Simulation summary

With DFT (r2SCAN), we obtain for Hf2N(10-10) (P-3m1) (8.3 Å thick film) a mean nearest-neighbor separation of 2.193 Å, a geometric slab thickness excluding atomic radii of 7.062 Å and a shortest interatomic distance d_min of 2.107 Å. Calculations on Pd-site Cu (Cu_Pd) (site 1 of 4) in MnPd9Ag2 (P4/mmm) (1 of 18 replaced) with DFT (r2SCAN) yield a ΔE_sub of 0.0 eV. Calculations on Ta2NbWC3(11-20) (R3m) (7.7 Å thick film) with DFT (r2SCAN) yield an average DOS within approximately ±0.2 eV of the Fermi level of 0.609 states/eV per atom. Calculations on La5Cu4Zn(110) (P4/mmm) (7.6 Å thick film) with MACE-MPA-0 (machine-learned potential) yield a surface formation energy of 0.7 J/m². With DFT-PBEsol, we obtain for a neutral I monovacancy (V_I) (site 2 of 2) in Sr4GeSeI2 (P2/m) (cell size N_atoms = 32) a total magnetic moment per cell of 0.995 Bohr magnetons and a maximum site-projected spin moment of 0.033 Bohr magnetons. Calculations on Ba3Al4(010) (Immm) (12.7 Å thick film) with HISS yield a computed VBM–CBM gap of 0.0 eV. With mBEEF, we obtain for a neutral Ti-on-Zr antisite (Ti_Zr) (site 1 of 3) in Zr5TiN6 (P-3m1) (relative to the pure elements, supercell of 36 atoms) (remark: doubtful: it includes the strain energy of another functional's geometry) a formation energy of 0.4 eV. Calculations on N-site B (B_N) (site 2 of 5) in Zr3Ti5N8 (F222) (1 of 16 replaced) with DFT-PBEsol yield a ΔE_sub of 2.7 eV. With hybrid DFT (HSE06), we obtain for Au2Sb(0001) (P6_3/mmc) (12.8 Å thick film) a work function φ of 4.5 eV. With rVV10, we obtain for a neutral S vacancy (site 1 of 5) in W3Mo2S5Se5 (Cm) (30-atom cell, from the pure elements) a formation energy of 3.1 eV. Calculations on a neutral O monovacancy (V_O) in AgNCO (P2_1/m) (cell size N_atoms = 32) with HSE06+D3(BJ) yield a computed largest eigenvalue gap in the neighborhood of the Fermi level of 3.492 eV and a computed energy separation between the highest filled and lowest empty states of 3.492 eV. With DFT-PBEsol, we obtain for Na substituting for Sr in SrY2O4 (Cmcm) (10% Na) a total magnetic moment per cell of 0.947 Bohr magnetons and a maximum site-projected spin moment of 0.048 Bohr magnetons. Calculations on a two-dimensional crystal of Nb2Sn3S7Se3 (Cm) (layer count 1) with HSE06+D3(BJ) yield a computed min. direct gap of 0.585 eV. With GAM, we obtain for Ni substituting for Co in TiFeCo4 (F-43m) (1 in 16) (remark: doubtful) an average DOS within approximately ±0.4 eV of the Fermi level of 1.148 states/eV per atom, a spin polarization ratio near the Fermi energy of -62.52 %, a total magnetic moment per cell of 31.43 Bohr magnetons and a maximum site-projected spin moment of 2.935 Bohr magnetons. With r²SCAN+D4, we obtain for a neutral Zn-on-S antisite (next to 3 Al and 1 Zn) in ZnAl5S8 (I-4m2) (28-atom cell, from the pure elements) (remark: doubtful: it includes the strain energy of another functional's geometry) a formation energy of 4.6 eV. With vdW-DF-C09, we obtain for Sn-site Al (Al_Sn) (next to 3 S and 3 Te) in Pb3Sn2S2Te3 (Cm) (1 of 6 replaced) (remark: doubtful: it includes the strain energy of another functional's geometry) a ΔE_sub of 0.2 eV.